First-principles data

Cu3Au-type Ir3V; r²SCAN; bulk modulus B0 349 GPa
ordered Sn0.75Ge1.25O3 (R-3), N(O) defect; the study of a defect (r2SCAN+rVV10, against HSE06's band edges, with one trapped carrier's self-interaction removed); energy of formation of the defect with the Fermi energy at the gap centre, in the growth limit that favours it 1.27 eV
Ca3CdO8 (R-3); HSE06; cell volume per atom 13.1 A^3/atom
Pt2In2O7 (Fd-3m); HSE06; calculated energy band gap 3.82 eV
Co3Ir2 (C2/m); r²SCAN; bulk modulus B0 214 GPa
Zn2Zr4N (Fd-3m); r²SCAN; D_calc 7.03 g/cm³; formation energy with respect to competing phases 28 meV/atom; atomization energy per atom 5.14 eV atom⁻¹; total DOS at the Fermi energy 0.73 per eV per atom
CuHgBeInTe4 (I-4); HSE06; cell volume per atom 29.2 A^3/atom
InBiS2 (P21/m); r2SCAN+rVV10; formation energy from the elements -0.56 eV atom⁻¹